Simulation summary

We ran optB88-vdW//rev-vdW-DF2 on CFC(O)O adsorbed on the Ir (100) facet (remark: the same calculation in rev-vdW-DF2 missed its lab check) and found that its reaction energy of formation from gaseous H₂O, CH₄, HF and H₂ is 2.92 eV. We ran ωB97M-V/C-PCM//B3LYP-D4 on H₃PO₄-induced splitting of ScCl₂(H₂O)-NHSc(OH)₂(H₂O) (ScN model cluster) at its Sc–N bond under aqueous conditions (3 additional explicit waters, etchant concentration 1 mol/L, via initial coordination of the entering group to the metal) (remark: this method missed its lab check; rough, as its top isn't a saddle; the metal has fewer neighbors than in many solids, so may react far more easily than its film; the metal may hold too few waters; ωB97M-V's barriers on metals are below measured ones; forms with a further bridge, which can be much lower, were left out) and found that its Gibbs energy of activation at 25 °C taken as the largest increase from the reactants or any preceding minimum on or off the reaction path is 75.3 kJ mol⁻¹ and its log10(k_Eyring/s⁻¹) per bond at 25 °C with 1 mol/L etchant is -0.4. We ran r2SCAN meta-GGA on the 14 O atoms (those within 4 Å of the defect) at an O vacancy holding one H (charge +1; as H on metal; the missing O was bonded to 1 In and 3 Zn; nearest metals In at 2.0 Å, Zn at 2.1 Å, Zn at 2.3 Å, Zn at 3.1 Å and Zn at 3.2 Å) in amorphous In-Zn-O with In:Zn = 1:5 (remark: not checked against measurements; a learned potential made the glass; without the cell's charged background, about 0.2 eV higher per unit of positive charge) and found that its mean O 1s ΔBE (initial state, same atoms, defective minus defect-free) is 0.03 eV. When a C atom (in C10H24N3W; bonded to 3 H and N; one of 2 alike) of the adsorbed product of the step O-H* + W(NtBu)2(NMe2)2 → O-W(NtBu)2(NMe2)* + HNMe2 on α-Al₂O₃ (0001) (hydroxylated, bridging OH: 15.3 nm⁻²) (0.73 nm⁻² coverage) is calculated with HSE06 ΔSCF on r2SCAN+rVV10 geometries (remark: not checked against measurements; the product may have lower forms), the ΔBE(C 1s) relative to C coordinated to 3 H and one N in gaseous W(NtBu)2(NMe2)2 is -1.42 eV. We ran HSE06 hybrid DFT on the C_Si–F_O pair in α-quartz SiO₂ (P3₂21, #154) (net spin moment: 0 μB for charge +1, 1 μB for charge 0, metastable defect configuration for charge +1) (remark: it has rearranged away from the named sites) and found that its (+1/0) donor level above the valence band is 5.00 eV and its donor ionization energy (+1/0) is 2.83 eV. When the reaction cyclo[CH2CH2CHCHCH]* → CpH* + H* on Mo/Si-terminated tetragonal MoSi2(110) is calculated with RPBE//rev-vdW-DF2 (remark: not checked against measurements), the surface reaction energy ΔE, each adsorbate in its own cell is 0.06 eV. We ran RPBE on Ir monovacancy diffusion within the plane of the Σ3(112)[11̄0] STGB in IrAl (CsCl prototype) (remark: not checked against measurements) and found that its segregation energy relative to the same defect in bulk IrAl (negative = favourable) is 0.36 eV. When the Si_B–V_B pair in h-BN (at the measured lattice, charge -1, spin 1/2, about C1 symmetry, nucleus: N with 3 B at 1.44 to 1.47 Å, 2.44 Å from the atom with the most spin) is calculated with HSE06 hybrid DFT, the p contribution to the site's PAW-sphere spin magnetisation is 0.022 electrons. We ran harmonic transition-state theory on RPBE//rev-vdW-DF2 on the reaction Rh(CH2CHCH2)(CO)2* → Rh(CH2CHCH2)(CO)* + CO* on Rh(211) precovered with 7.5 O per nm² (1.07 nm² cell) (remark: the layer rearranges into a higher form than its reference, and a lower one may exist; may be too fast, as any rise to the separated fragments isn't counted) and found that its log10 of the rate constant of the forward reaction in s⁻¹ at 200 °C is 11.3, its log10 of the rate constant of the forward reaction in s⁻¹ at 300 °C is 11.7, its log10 of the rate constant of the forward reaction in s⁻¹ at 400 °C is 12.0 and its log10 of the unblocked reaction probability per gas-surface encounter at 300 °C (no blocking by the layer) is -6.7. When the Mn_Sn defect in rutile SnO₂ (P4₂/mnm, #136) (uncharged, 3 unpaired e⁻) is calculated with HSE06 hybrid DFT, the minimum principal value of the onsite force-constant tensor Φ_ii of the manganese atom is 20.0 eV/Å², the on-site IFC of Mn (intermediate axis) is 22.1 eV/Å² and the on-site IFC of Mn (stiffest axis) is 29.1 eV/Å². We ran r2SCAN-D4//ωB97X-D3(BJ) on the gas-phase oxygen transfer TaHCp2 + N2O → TaH(O)Cp2 + N2 (remark: the same calculation in ωB97M-V missed its lab check on transition metals' reaction enthalpies; strong spin-orbit coupling is left out) and found that its Δ_rH(298 K) is -433.6 kJ mol⁻¹. When the B_Be–F_O pair in wurtzite BeO (charge -2, atom: F with 3 Be at 1.54 to 1.73 Å, part of the defect) is calculated with HSE06 ΔSCF on r2SCAN geometries (remark: such values missed their lab check, which had only other elements), the ΔE_B(F 1s) relative to F_O (q = +1) is -3.40 eV. When the etch step (*N)2Si(OH)2 + H3PO4(g) → (*N)Si(OH)2(OPO(OH)2)···*NH (H3PO4 adding across the Si-N back bond; once the site has reacted with 1 H2O; the site also has a dative bond to *NH2) on β-Si3N4(0001) with 6.0 NH2 and 6.0 NH per nm² (1.50 nm² cell) is calculated with r2SCAN+rVV10 (remark: not checked against measurements; other bonds change too), the ΔE_rxn (separated reactants → product, most favourable site found) is -2.11 eV. We ran rev-vdW-DF2 on the band of the antisymmetric W-Cl stretch of Cl bonded to Mo and W (one mode per cell) at the reacting site before the step WCl4* → WCl3* + Cl* (earlier: WCl5 dissociates at its bond to Cl) on bare Mo(110) surface (simulation cell of 1.1 nm²) and found that its average interatomic distance in the bonds that stretch is 2.400 Å. When N on O's site near the interface of amorphous Al2O3 on amorphous InGaZnO4 (1.8 Å into the amorphous InGaZnO4 from interface 2, at a site bonded to 2 In + 2 Zn) is calculated with HISS (remark: one site in one model; the glass itself may hold the carrier; includes a wider rearrangement of the stack; not converged with the cell's size; an unsure charge correction; the same calculation in HSE06 missed its lab check), the defect level (+4/-1) above E_V of a-InGaZnO₄ is 2.69 eV. We ran PBEsol ΔSCF on r2SCAN+rVV10 geometries on a Ti atom (in C8H25N4Ti; bonded to 4 N, and to O of the surface) of reacted Ti(NMe2)4 (turned into C8H25N4Ti (with H from the slab, on O)) on TiO₂(001) (anatase, hydroxylated, terminal OH at 4.7 nm⁻²) (0.78 nm⁻² coverage) (remark: its lab check passed, but had no case like this; the real surface's full reconstruction is left out; its calibration, in a metal, may not carry over; other products may be lower; less sure for a transition metal in a compound) and found that its binding energy E_b of the titanium 2p3/2 level with respect to the vacuum level of the surface without adsorbates (calibrated to one measured line) is 461.46 eV. We ran HSE06 ΔSCF on r2SCAN+rVV10 geometries on a surface Si atom (bonded to 3 Si, and to Si of the adsorbate; 1.9 Å below the adsorbate-free surface's top heavy atom) beside reacted SiCl2 (turned into Cl3Si (with Cl from the slab, on Si)) on Cl–Si(100)(2×1) with one Si–Cl bond per dimer atom (0.85 nm⁻² coverage) (remark: its lab check passed, but had no case like this; other products may be lower) and found that its binding energy E_b of the silicon 2p3/2 level with respect to the vacuum level of the surface without adsorbates (calibrated to one measured line) is 105.24 eV and its ΔBE(Si 2p3/2) vs. the substrate peak is 0.16 eV. We ran HSE06 hybrid DFT on interstitial C in ZrO2 (P42/nmc) and found that its distance between C and its nearest neighbor O in the -2 charge state is 1.41 Å. When a vacuum-separated ZrO₂ (111) slab containing 6 cation planes and constructed from the non-centrosymmetric orthorhombic structure (space group Pca2_1) (polar c axis, 1 OH⁻ and 1 H⁺ on the positive and negative faces respectively, doping 2 Y_Zr and 1 O vacancy per 46 Å², dopants at the negative-face surface cation layer) is calculated with r2SCAN+rVV10 (remark: not checked against measurements; includes a lasting rearrangement of the host; sensitive to the arrangement of H; the k-mesh can miss a band edge), the surface ionization energy at the positive end of the polarization is 6.53 eV, the ionization energy of the negative polar surface is 5.37 eV, the E_vac − E_CBM at the positive polar face is 2.50 eV, the depth of the conduction band minimum below the vacuum level of the negative polar face is 1.35 eV and the computed E_g (counting any surface states) is 4.02 eV. We ran DFT (PBEsol) on polar orthorhombic ZrO₂ (space group Pca2_1) with 12.5% of the cations replaced by Sc and 6.25% by W (zero stress, single Zr₂₆Sc₄W₂O₆₄ SQS, single domain, axis 1 ∥ long axis, axis 3 ∥ P (fluorite reference)) (remark: not checked against measurements) and found that its 33 component of the piezoelectric strain tensor d is -2.7 pm/V, its 31 component of the piezoelectric strain tensor d is -5.2 pm/V, its 32 component of the piezoelectric strain tensor d is -3.2 pm/V, its 15 component of the piezoelectric strain tensor d is -5.5 pm/V, its 24 component of the piezoelectric strain tensor d is 8.9 pm/V and its d33,f of a substrate-clamped film along the c axis is -5.12 pm/V. When the gas-phase dissociation CrCp(NH2) → CrCp + NH2 is calculated with ωB97M-V//ωB97X-D3(BJ) (remark: not checked against measurements), the dissociation energy at 0 K is 3.69 eV. We ran HSE06 hybrid DFT on the Mn_Al defect in wurtzite AlN (charge +2, spin 1, about C3v symmetry, nucleus: Al with 4 N at 1.86 to 1.98 Å, 3.15 Å from the atom with the most spin, mean of 6 alike) and found that its quadrupole coupling constant C_Q(²⁷Al) is 8.68 MHz, its quadrupolar asymmetry parameter η_Q is 0.30, its atomic spin population (Voronoi partitioning) is 0.006 electrons, its atomic s spin population ρ_s (PAW sphere) is 0.002 electrons and its p contribution to the site's PAW-sphere spin magnetisation is 0.003 electrons. When a Zn atom (bonded to 4 O; 3.27 Å from the defect) at an O vacancy with one H 4.3 Å away (charge +1; as H on metal; the missing O was bonded to 2 In and 1 Ga; the metals nearest to the vacant site are Ga at 1.9 Å, In at 2.4 Å, In at 2.9 Å, Zn at 3.3 Å and Zn at 4.0 Å) in amorphous InGaZnO4 of low density (4.75 g/cm³) is calculated with HSE06 on r2SCAN geometries (remark: such values missed their lab check; a learned potential made the glass), the ⁶⁷Zn quadrupole coupling C_Q (eQV_zz/h) is 42.9 MHz. We ran r2SCAN ΔSCF on r2SCAN+rVV10 geometries on a C atom (in C3H9Si; bonded to 3 H and Si; one of 3 alike) of reacted SiMe3F (split into C3H9Si (on O) and F (on Hf)) on clean monoclinic HfO₂(1̄11) surface (0.76 nm⁻² coverage) (remark: not checked against measurements; other products may be lower) and found that its core-level C 1s binding-energy shift (relative to C bonded to 3 H and Si in gaseous SiMe3F) is -0.85 eV, its initial-state part of the C 1s shift (relative to C bonded to 3 H and Si in gaseous SiMe3F) is 0.46 eV and its final-state (screening) part of the C 1s shift (relative to C bonded to 3 H and Si in gaseous SiMe3F) is -1.31 eV. When an H atom (of a hydroxyl; nearest O at 0.990 and 1.58 Å; its O has Zn at 1.96 Å (which has 4 O), In at 2.12 Å (6 O)) at interstitial H (charge -1; as a hydroxyl; nearest metals In at 2.5 Å, Zn at 2.5 Å, In at 2.6 Å, In at 2.7 Å and In at 3.0 Å) in amorphous In-Zn-O with In:Zn = 2:1 is calculated with HSE06 on r2SCAN geometries (remark: such values missed their lab check, which had only other elements; a learned potential made the glass; it may ionize in a larger cell; metals trap two of the electrons, and in HSE06 such forms are almost never as stable as charge +1), the ²H quadrupole coupling C_Q (eQV_zz/h) is 0.209 MHz and the η_Q is 0.05. When an Al atom (bonded to 5 O at 1.80 to 1.92 Å; 2.3 Å from the defect's centre; 2.1 Å into the amorphous Al2O3 from the interface) at an O vacancy with added F (charge +1; 2.1 Å into the amorphous Al2O3 from the interface) in a stack of amorphous Al2O3 on amorphous InGaZn4O7 is calculated with HSE06 ΔSCF (remark: atoms' shifts narrowly missed their lab check; one small model of the interface; the frozen core made Al's shifts 12% off in test molecules), the Al 2p binding energy shift relative to the average inside the defect-free amorphous Al₂O₃ is 0.14 eV. When the Li_Zn–Li_Zn pair in sphalerite ZnSe (charge 0, Cs symmetry, local vibrational mode: the highest of 4) is calculated with HSE06 at r2SCAN's lattice, the harmonic vibrational frequency (64-site supercell, single k-point) is 502 cm^-1. We ran r2SCAN+rVV10 on the etch step CH2F2(g) → CH2F (on 1 Sb) + F (on 1 Ga) (CH2F2 breaking its C-F bond) on bare GaSb(110) slab (in-plane cell area of 1.58 nm²) and found that its scissile F–C bond length in the transition structure is 1.89 Å and its ν_imag(TS) (lower bound) is 446 cm^-1. We ran optB88-vdW//rev-vdW-DF2 on TaCl₅* → TaCl₄* + Cl* on Si-terminated TaSi₂(101̄2) with 7.9 Cl nm⁻² preadsorbed (A = 1.53 nm²) (remark: the same calculation in rev-vdW-DF2 missed its lab check on clean surfaces' barriers; the layer has a lower arrangement that the search missed; the saddle has no imaginary mode on a rigid slab; the surface itself rearranges; counts from the reactant's rearranged layer; the top may be too high, as its layer is in a higher form than the reactant's; may include a further rebuilding of the surface) and found that its E_TS relative to the gas-phase reactant is 1.24 eV. When Mn migration by the interstitial mechanism in cubic Y2O3 (Ia-3) (path: the lowest for long-range travel, charge +3) is calculated with DFT (PBEsol) (remark: depends on the cell's size; a rival form or path lies close; the supercell may bias an open shell's anisotropy; not checked against measurements), the dE_m/dε for in-plane biaxial strain, (001) plane (ε > 0 in tension, min. over orientations) is -118 meV/%, the rate of change of the diffusion barrier with equibiaxial tensile strain in the (001) plane, highest value over orientations is 161 meV/%, the (∂E_m/∂ε)_min over orientations, uniaxial stress along [110], tension positive is -132 meV/% and the max. dE_m/dε over orientations (uniaxial stress ∥ [110], tensile ε > 0) is 133 meV/%. When the reaction Co(acac)3* → Co(CH3C(O)CHC(CH2)O)(acac)2* + H* on Si-terminated CoSi2(111) precovered with 5.4 Cl per nm² (1.49 nm² cell, acac: acetylacetonate) is calculated with harmonic transition-state theory on r2SCAN+rVV10//rev-vdW-DF2 (remark: the same calculation in rev-vdW-DF2 missed its lab check on clean surfaces' barriers; may be too fast, as any rise to the separated fragments isn't counted), the log10 of the rate constant of the forward reaction in s⁻¹ at 200 °C is 4.6, the log10 of the rate constant of the forward reaction in s⁻¹ at 300 °C is 6.1 and the log10 of the rate constant of the forward reaction in s⁻¹ at 400 °C is 7.1. We ran r2SCAN on HSE06 geometries on the C_O–Mg_Hf pair in ordered Hf₀.₅Zr₀.₅O₂ (Pc, #7) (polar orthorhombic phase, Hf and Zr in alternate (001) planes, charge +1, spin 1/2, on the O site with 2 Hf and 1 Zr at a mean 2.11 Å, about C1 symmetry, nucleus: O with 1 C at 1.41 Å, 2 Zr at 2.17 to 2.34 Å and 1 Mg at 2.31 Å, 1.41 Å from the atom with the most spin) (remark: this charge is never the stable one) and found that its ¹⁷O C_Q is -7.61 MHz and its atomic spin population (Voronoi partitioning) is 0.079 electrons.